Calculated properties

intermetallic AgAu5Al (P4/mmm) | r2SCAN | calculated density: 14.87 g/cc | energy relative to competing phases: 2 meV/atom | cohesive energy Ec: 3.54 eV/atom | DOS(EF): 0.26 per eV per atom
rock-salt LaSe (Fm-3m) | PBEsol | ΔHf: -2.03 eV/atom; vs lab value: formation enthalpy = -405 kJ/mol (cubic, 298 K)
lithium silicide Li6Si (R-3m) | r2SCAN | modulus of rigidity: 16 GPa | E-modulus: 39 GPa
tantalum tungsten boride TaW2B4 (Immm), (015) surface plane | r2SCAN | electron work function: 4.60 eV